Simulation summary

DFT-r2SCAN gives Ag5CuSe4 [Immm] an unscreened intraband plasma energy of 3.79 eV, a smallest principal value of unscreened ħω_p of 2.53 eV, a lowest-energy plasmon of 1.76 eV, an energy width of the transparent range above the plasmon of 0.00 eV, a solar-weighted absorptance of an optically thick sample of 59 % and a visible light transmittance of a 10 nm film of 58 %.
DFT-r2SCAN predicts that MgNbB4 [P6/mmm] has an unscreened intraband plasma energy of 5.50 eV, a smallest principal value of unscreened ħω_p of 4.75 eV, a lowest-energy plasmon of 21.83 eV, an interband threshold energy Eib of 0.48 eV, a solar-weighted absorptance of an optically thick sample of 49 % and a visible light transmittance of a 10 nm film of 31 %.
DFT-r2SCAN predicts that LaY2Ag2Al7 [R-3m] has an unscreened intraband plasma energy of 3.69 eV, a smallest principal value of unscreened ħω_p of 3.33 eV, a lowest-energy plasmon of 13.55 eV, a localised surface plasmon Q factor (−ε1/ε2) for 633 nm light of 0.00, a solar-weighted absorptance of an optically thick sample of 42 % and a visible light transmittance of a 10 nm film of 17 %.
DFT-r2SCAN gives Hf2FeGa [P4/mmm] an unscreened intraband plasma energy of 2.86 eV, a smallest principal value of unscreened ħω_p of 1.86 eV, a lowest-energy plasmon of 17.57 eV, a solar-weighted absorptance of an optically thick sample of 46 %, a visible light transmittance of a 10 nm film of 17 % and a bandwidth of hyperbolic dispersion of 0.00 eV.
DFT-r2SCAN gives La3Rh2AgIn3 [P-62m] an unscreened intraband plasma energy of 3.50 eV, a smallest principal value of unscreened ħω_p of 2.48 eV, a lowest-energy plasmon of 11.88 eV, a localised surface plasmon Q factor (−ε1/ε2) for 633 nm light of 0.03, a solar-weighted absorptance of an optically thick sample of 42 % and a visible light transmittance of a 10 nm film of 24 %.
DFT-r2SCAN gives YPt4Ga6 [P-6m2] an unscreened intraband plasma energy of 5.09 eV, a smallest principal value of unscreened ħω_p of 4.52 eV, a lowest-energy plasmon of 15.16 eV, a localised surface plasmon Q factor (−ε1/ε2) for 633 nm light of 0.57, a solar-weighted absorptance of an optically thick sample of 34 % and a visible light transmittance of a 10 nm film of 28 %.
DFT-r2SCAN gives TiAl5 [Cmmm] an unscreened intraband plasma energy of 5.03 eV, a smallest principal value of unscreened ħω_p of 4.23 eV, a lowest-energy plasmon of 16.42 eV, a localised surface plasmon Q factor (−ε1/ε2) for 633 nm light of 0.05, a solar-weighted absorptance of an optically thick sample of 33 % and a visible light transmittance of a 10 nm film of 12 %.
DFT-r2SCAN predicts that SrAg6Au6 [Immm] has an unscreened intraband plasma energy of 5.67 eV, a smallest principal value of unscreened ħω_p of 5.43 eV, a localised surface plasmon Q factor (−ε1/ε2) for 633 nm light of 1.8, a solar-weighted absorptance of an optically thick sample of 25 %, a visible light transmittance of a 10 nm film of 46 % and a bandwidth of hyperbolic dispersion of 0.00 eV.
DFT-r2SCAN gives Mg2Pd4Cu2B [I4/mmm] an unscreened intraband plasma energy of 4.94 eV, a smallest principal value of unscreened ħω_p of 4.61 eV, a lowest-energy plasmon of 13.15 eV, a localised surface plasmon Q factor (−ε1/ε2) for 633 nm light of 0.36, a solar-weighted absorptance of an optically thick sample of 36 % and a visible light transmittance of a 10 nm film of 29 %.
DFT-r2SCAN predicts that LaPt2AlSi [P4/nmm] has an unscreened intraband plasma energy of 4.60 eV, a smallest principal value of unscreened ħω_p of 3.20 eV, a lowest-energy plasmon of 15.31 eV, a localised surface plasmon Q factor (−ε1/ε2) for 633 nm light of 0.36, a solar-weighted absorptance of an optically thick sample of 40 % and a visible light transmittance of a 10 nm film of 41 %.
DFT-r2SCAN predicts that Y4PTeS2 [P2/m] has an unscreened intraband plasma energy of 3.67 eV, a smallest principal value of unscreened ħω_p of 2.77 eV, a lowest-energy plasmon of 2.13 eV, an energy width of the transparent range above the plasmon of 0.00 eV, a localised surface plasmon Q factor (−ε1/ε2) for 633 nm light of 0.24 and a solar-weighted absorptance of an optically thick sample of 52 %.
DFT-r2SCAN predicts that Ni3Ge [Pmmn] has an unscreened intraband plasma energy of 4.64 eV, a smallest principal value of unscreened ħω_p of 4.16 eV, a lowest-energy plasmon of 18.53 eV, a localised surface plasmon Q factor (−ε1/ε2) for 633 nm light of 0.34, a solar-weighted absorptance of an optically thick sample of 38 % and a visible light transmittance of a 10 nm film of 29 %.
DFT-r2SCAN gives Ba2Pd6P3 [P-62m] an unscreened intraband plasma energy of 2.39 eV, a smallest principal value of unscreened ħω_p of 2.24 eV, a lowest-energy plasmon of 12.63 eV, a solar-weighted absorptance of an optically thick sample of 50 %, a visible light transmittance of a 10 nm film of 32 % and a bandwidth of hyperbolic dispersion of 0.00 eV.
DFT-r2SCAN predicts that Mg8Ni2In3 [Cmmm] has an unscreened intraband plasma energy of 5.06 eV, a smallest principal value of unscreened ħω_p of 3.66 eV, a lowest-energy plasmon of 11.57 eV, a localised surface plasmon Q factor (−ε1/ε2) for 633 nm light of 0.55, a solar-weighted absorptance of an optically thick sample of 26 % and a visible light transmittance of a 10 nm film of 20 %.
DFT-r2SCAN predicts that YZn4Ga3 [P4/mmm] has an unscreened intraband plasma energy of 5.76 eV, a smallest principal value of unscreened ħω_p of 4.53 eV, a lowest-energy plasmon of 13.78 eV, a solar-weighted absorptance of an optically thick sample of 39 %, a visible light transmittance of a 10 nm film of 17 % and a bandwidth of hyperbolic dispersion of 0.00 eV.
DFT-r2SCAN gives Cu3Ga7 [Im-3m] an unscreened intraband plasma energy of 5.96 eV, a lowest-energy plasmon of 14.41 eV, a localised surface plasmon Q factor (−ε1/ε2) for 633 nm light of 0.93, a solar-weighted absorptance of an optically thick sample of 19 %, a visible light transmittance of a 10 nm film of 12 % and an absorptive part ε2 of the interband dielectric function averaged from 800 to 2500 nm of 93.
DFT-r2SCAN predicts that ZrZn2Ga3 [Cmmm] has an unscreened intraband plasma energy of 4.99 eV, a smallest principal value of unscreened ħω_p of 4.50 eV, a lowest-energy plasmon of 14.88 eV, a solar-weighted absorptance of an optically thick sample of 37 %, a visible light transmittance of a 10 nm film of 10 % and a bandwidth of hyperbolic dispersion of 0.00 eV.
DFT-r2SCAN predicts that BaMg2In2 [P4/nmm] has an unscreened intraband plasma energy of 4.50 eV, a smallest principal value of unscreened ħω_p of 3.82 eV, a lowest-energy plasmon of 10.14 eV, a localised surface plasmon Q factor (−ε1/ε2) for 633 nm light of 0.08, a solar-weighted absorptance of an optically thick sample of 40 % and a visible light transmittance of a 10 nm film of 30 %.
DFT-r2SCAN predicts that La3Ta2P2N4 [I4/mmm] has an unscreened intraband plasma energy of 2.26 eV, a smallest principal value of unscreened ħω_p of 0.25 eV, a lowest-energy plasmon of 0.80 eV, an interband threshold energy Eib of 0.40 eV, an energy width of the transparent range above the plasmon of 0.69 eV and a solar-weighted absorptance of an optically thick sample of 64 %.
DFT-r2SCAN gives BaCaZn2Ge2 [P-3m1] an unscreened intraband plasma energy of 1.55 eV, a smallest principal value of unscreened ħω_p of 0.85 eV, a lowest-energy plasmon of 11.46 eV, a solar-weighted absorptance of an optically thick sample of 53 %, a visible light transmittance of a 10 nm film of 23 % and a bandwidth of hyperbolic dispersion of 0.00 eV.
DFT-r2SCAN predicts that Sc6HfS8 [Fm-3m] has an unscreened intraband plasma energy of 4.57 eV, a lowest-energy plasmon of 2.44 eV, an energy width of the transparent range above the plasmon of 0.59 eV, a localised surface plasmon Q factor (−ε1/ε2) for 633 nm light of 1.6, a solar-weighted absorptance of an optically thick sample of 39 % and a visible light transmittance of a 10 nm film of 83 %.
DFT-r2SCAN predicts that ZrAuGe [Pnma] has an unscreened intraband plasma energy of 2.95 eV, a smallest principal value of unscreened ħω_p of 2.53 eV, a lowest-energy plasmon of 16.56 eV, a solar-weighted absorptance of an optically thick sample of 48 %, a visible light transmittance of a 10 nm film of 21 % and a bandwidth of hyperbolic dispersion of 0.00 eV.
DFT-r2SCAN gives SrNi2AsP [I4mm] an unscreened intraband plasma energy of 4.66 eV, a smallest principal value of unscreened ħω_p of 3.02 eV, a lowest-energy plasmon of 15.99 eV, a localised surface plasmon Q factor (−ε1/ε2) for 633 nm light of 0.25, a solar-weighted absorptance of an optically thick sample of 42 % and a visible light transmittance of a 10 nm film of 51 %.
DFT-r2SCAN gives Pd5Si [C2/m] an unscreened intraband plasma energy of 5.48 eV, a smallest principal value of unscreened ħω_p of 4.89 eV, a localised surface plasmon Q factor (−ε1/ε2) for 633 nm light of 0.43, a solar-weighted absorptance of an optically thick sample of 36 %, a visible light transmittance of a 10 nm film of 28 % and a bandwidth of hyperbolic dispersion of 0.00 eV.